First-principles data

crystal & symmetry & case & functional & remark & result \\
\hline
Sr3AlO & Pm-3m & on the lattice of Sr3InO & HSEsol & - & density of states within about 0.2 eV of the Fermi level 0.436 states/eV per atom \\
tetragonal barium calcium platinum nitride BaCaPt₂N₂ & P4̄m2 & - & DFT-PBEsol & - & density of states within about 0.2 eV of the Fermi level 0.287 states/eV per atom; shear modulus (Hill average) 49.90 GPa; Young's modulus (Hill average) 130.3 GPa; elastic constant C11 317.4 GPa; elastic constant C12 69.75 GPa; elastic constant C13 52.83 GPa \\
tetragonal lanthanum iron carbide LaFe₂C₂ & I4/mmm & - & revTPSS & - & density of states within about 0.2 eV of the Fermi level 0.703 states/eV per atom \\
rhombohedral InAl₄N₃As₂ & R3m & - & HSE12 & - & density of states within about 0.2 eV of the Fermi level 0.049 states/eV per atom \\
rhombohedral elemental antimony & R3̄m & under biaxial strain of -0.5% in the (112̄0) plane & PBEsol+SOC & doubtful: the k-mesh, or the interpolation on it, may be too coarse & density of states within about 0.2 eV of the Fermi level 0.072 states/eV per atom \\
hexagonal tin germanide SnGe & P6₃mc & - & TM & doubtful: the cell isn't fully relaxed & density of states within about 0.2 eV of the Fermi level 0.027 states/eV per atom \\
orthorhombic scandium zirconium ruthenium silicide Sc₂ZrRu₃Si₃ & Amm2 & - & hybrid DFT (HSE06) & - & density of states within about 0.2 eV of the Fermi level 0.180 states/eV per atom \\
ZrTe2 & R-3m & - & LDA (VWN) & - & density of states within about 0.2 eV of the Fermi level 0.312 states/eV per atom; mean Fermi velocity 4.598 10⁵ m/s \\